| Compound | Symmetry | Method | Remark | Total energy with respect to the R-3m configuration with 43% unlike-atom pairs [meV per atom] |
|---|---|---|---|---|
| rhombohedral Pb<sub>4</sub>Sn<sub>3</sub>Se<sub>7</sub> (lead tin selenide) | #160 | r2SCAN | doubtful: it includes the strain energy of another functional's geometry | -0.850 |